LAK on r2SCAN geometries run on low-density a-InGaZnO₄ model with ρ = 5.53 g·cm⁻³, O atom (bonded to 1 In, 1 Ga and 1 Zn; 2.67 Å from the defect) at an O vacancy (charge 0; the missing O was bonded to 1 In, 1 Ga and 2 Zn; nearest metals Ga at 1.6 Å, Zn at 1.8 Å, In at 2.2 Å, Zn at 2.6 Å and Ga at 3.5 Å) (remark: such values missed their lab check; a learned potential made the glass; the sign means little, as η is near 1) finished: electric quadrupole coupling constant C_Q of the O-17 nucleus = -5.19 MHz